Simulation summary

Calculations on aluminum-doped tetragonal Hf$_{0.5}$Zr$_{0.5}$O$_{2}$ (space group P42/nmc) with Al on 12.5% of its cation sites and compensating vacancies on 3.12% of its O sites (fully relaxed, single Hf$_{14}$Zr$_{14}$Al$_{4}$O$_{62}$ SQS) with r²SCAN+rVV10 (remark: this method missed its lab check; the polar phase is strongly distorted; a more distorted form of the stress-free polar phase is lower; the tetragonal cell is distorted, and is tetragonal only on average) yield an E − E_Pca2_1 of -59.7 meV per formula unit.
With r2SCAN, we obtain for P42/nmc-phase ZrO$_{2}$ with 6.25% Al and 6.25% Sc cation substitution, compensated by vacancies on 3.12% of the O sites (fully relaxed, single Zr$_{28}$Al$_{2}$Sc$_{2}$O$_{62}$ SQS) (remark: the same calculation in r2SCAN+rVV10 missed its lab check; a more distorted form of the stress-free polar phase is lower; the tetragonal cell is distorted, and is tetragonal only on average) an E − E_Pca2_1 of -39.7 meV per formula unit.
Calculations on the nonpolar orthorhombic Pbcn polymorph of Hf$_{0.5}$Zr$_{0.5}$O$_{2}$ at an Si cation fraction of 3.12% (fully relaxed, single Zr$_{16}$Hf$_{15}$SiO$_{64}$ SQS) with HSE06 on r²SCAN+rVV10 geometries (remark: not checked against measurements) yield an E − E_Pca2_1 of 9.6 meV per formula unit.
Calculations on the antipolar Pbca phase of HfO$_{2}$ with Co substituted on 6.25% of the cation sites and 3.12% of the O sites vacant for charge compensation (fully relaxed, single Hf$_{30}$Co$_{2}$O$_{62}$ SQS) with PBEsol (remark: not checked against measurements) yield an E − E_Pca2_1 of -13.7 meV per formula unit.
Calculations on indium-doped tetragonal ZrO$_{2}$ (space group P42/nmc) with In on 12.5% of its cation sites and compensating vacancies on 3.12% of its O sites (fully relaxed, single Zr$_{28}$In$_{4}$O$_{62}$ SQS) with r²SCAN+rVV10 (remark: this method missed its lab check) yield an E − E_Pca2_1 of -10.3 meV per formula unit.
With r2SCAN, we obtain for tetragonal Hf$_{0.5}$Zr$_{0.5}$O$_{2}$ (P42/nmc) with cation sites 6.25% occupied by Y and O sites 1.56% vacant for compensation and 3.12% vacant uncompensated (fully relaxed, single Hf$_{15}$Zr$_{15}$Y$_{2}$O$_{61}$ SQS) (remark: the same calculation in r2SCAN+rVV10 missed its lab check) an E − E_Pca2_1 of 9.2 meV per formula unit.
Calculations on P42/nmc-phase HfO$_{2}$ with 6.25% Gd and 3.12% Si cation substitution, compensated by vacancies on 1.56% of the O sites (fully relaxed, single Hf$_{29}$Gd$_{2}$SiO$_{63}$ SQS) with r²SCAN+rVV10 (remark: this method missed its lab check; the tetragonal cell is distorted, and is tetragonal only on average) yield an E − E_Pca2_1 of -10.0 meV per formula unit.
Calculations on P42/nmc-phase Hf$_{0.5}$Zr$_{0.5}$O$_{2}$ with 12.5% Y and 6.25% Ge cation substitution, compensated by vacancies on 3.12% of the O sites (fully relaxed, single Hf$_{13}$Zr$_{13}$Y$_{4}$Ge$_{2}$O$_{62}$ SQS) with r2SCAN (remark: the same calculation in r2SCAN+rVV10 missed its lab check) yield an E − E_Pca2_1 of -33.0 meV per formula unit.
Calculations on tetragonal (P42/nmc) ZrO2 with Sc on 12.5% of the cation sites and F on 6.25% of the anion sites (stress-free, one quasi-random Zr28Sc4O60F4 cell) with r²SCAN+rVV10 (remark: this method missed its lab check) yield an E − E_Pca2_1 of 34.3 meV per formula unit.
Calculations on monoclinic P21/c ZrO$_{2}$ co-doped with Sc (6.25%) and Ta (6.25%) on the cation sublattice (fully relaxed, single Zr$_{28}$Sc$_{2}$Ta$_{2}$O$_{64}$ SQS) with LDA (remark: not checked against measurements) yield an E − E_Pca2_1 of -41.0 meV per formula unit.
With PBEsol, we obtain for ZrO$_{2}$:Lu (6.25 cat%) in the monoclinic P21/c phase with compensating V_O on 1.56% of sites (fully relaxed, single Zr$_{30}$Lu$_{2}$O$_{63}$ SQS) (remark: not checked against measurements) an E − E_Pca2_1 of -47.1 meV per formula unit.
Calculations on tetragonal Hf$_{0.5}$Zr$_{0.5}$O$_{2}$ (P42/nmc) with cation sites 6.25% occupied by Sc and O sites 1.56% vacant for compensation and 1.56% vacant uncompensated (fully relaxed, single Hf$_{15}$Zr$_{15}$Sc$_{2}$O$_{62}$ SQS) with LDA (remark: the same calculation in r2SCAN+rVV10 missed its lab check) yield an E − E_Pca2_1 of 12.0 meV per formula unit.
Calculations on P42/nmc-phase HfO$_{2}$ with 6.25% La and 3.12% Ce cation substitution, compensated by vacancies on 1.56% of the O sites (fully relaxed, single Hf$_{29}$La$_{2}$CeO$_{63}$ SQS) with HSE06 on r²SCAN+rVV10 geometries (remark: the same calculation in r2SCAN+rVV10 missed its lab check; the tetragonal cell is distorted, and is tetragonal only on average) yield an E − E_Pca2_1 of 8.4 meV per formula unit.
Calculations on antipolar orthorhombic (Pbca) HfO2 with Al on 12.5% of the cation sites and compensating vacancies on 3.12% of the O sites, with the dopants clustered on neighbouring sites (Hf$_{28}$Al$_{4}$O$_{62}$ periodic cell, no epitaxial constraint, relaxed lattice) with r2SCAN (remark: not checked against measurements) yield an E − E_Pca2_1 of -5.1 meV per formula unit.
Calculations on tetragonal (P42/nmc) Hf$_{0.5}$Zr$_{0.5}$O$_{2}$ doped with Ge on 6.25% of the cation sites, plus uncompensated vacancies on 3.12% of the O sites (fully relaxed, single Hf$_{15}$Zr$_{15}$Ge$_{2}$O$_{62}$ SQS) with HSE06 on r²SCAN+rVV10 geometries (remark: the same calculation in r2SCAN+rVV10 missed its lab check) yield an E − E_Pca2_1 of 10.4 meV per formula unit.
Calculations on P42/nmc ZrO$_{2}$ with 6.25 cation% Si layered plane by plane into adjacent cation planes normal to the polar phase's b-axis (Zr$_{30}$Si$_{2}$O$_{64}$ periodic cell, no epitaxial constraint, relaxed lattice) with PBEsol (remark: the same calculation in r2SCAN+rVV10 missed its lab check) yield an E − E_Pca2_1 of -78.4 meV per formula unit.
With r²SCAN+rVV10, we obtain for ZrO$_{2}$:Sr (6.25 cat%) in the monoclinic P21/c phase with compensating V_O on 3.12% of sites (fully relaxed, single Zr$_{30}$Sr$_{2}$O$_{62}$ SQS) (remark: not checked against measurements) an E − E_Pca2_1 of 1.6 meV per formula unit.
With LDA, we obtain for cerium-doped ZrO$_{2}$, monoclinic P21/c polymorph, 12.5% cation-site doping (fully relaxed, single Zr$_{28}$Ce$_{4}$O$_{64}$ SQS) (remark: not checked against measurements) an E − E_Pca2_1 of -11.8 meV per formula unit.
Calculations on antipolar orthorhombic (Pbca) Hf0.5Zr0.5O2 with Y on 12.5% of the cation sites and Ta on 12.5% of the cation sites (stress-free, one quasi-random Hf12Zr12Y4Ta4O64 cell) with LDA (remark: not checked against measurements) yield an E − E_Pca2_1 of -14.3 meV per formula unit.
Calculations on the antipolar Pbca phase of HfO$_{2}$ with Er substituted on 6.25% of the cation sites and 1.56% of the O sites vacant for charge compensation (fully relaxed, single Hf$_{30}$Er$_{2}$O$_{63}$ SQS) with r²SCAN+rVV10 (remark: not checked against measurements) yield an E − E_Pca2_1 of -15.3 meV per formula unit.
Calculations on antipolar orthorhombic HfO$_{2}$ (space group Pbca) in which aluminum substitutes for 3.12% of the cations and fluorine for 1.56% of the anions (fully relaxed, single Hf$_{31}$AlO$_{63}$F SQS) with r2SCAN (remark: not checked against measurements) yield an E − E_Pca2_1 of -5.0 meV per formula unit.
Calculations on germanium-doped ZrO$_{2}$, monoclinic P21/c polymorph, 6.25% cation-site doping (fully relaxed, single Zr$_{30}$Ge$_{2}$O$_{64}$ SQS) with r2SCAN (remark: not checked against measurements) yield an E − E_Pca2_1 of -42.4 meV per formula unit.
With LDA, we obtain for non-polar orthorhombic (Pbcn) HfO2 with Mg on 3.12% of the cation sites and compensating vacancies on 1.56% of the O sites (stress-free, one quasi-random Hf31MgO63 cell) (remark: not checked against measurements) an E − E_Pca2_1 of 131.8 meV per formula unit.
With r²SCAN+rVV10, we obtain for orthorhombic antipolar HfO$_{2}$ (space group No. 61, Pbca) containing titanium on 9.38% of its cation sites (fully relaxed, single Hf$_{29}$Ti$_{3}$O$_{64}$ SQS) (remark: not checked against measurements) an E − E_Pca2_1 of -15.3 meV per formula unit.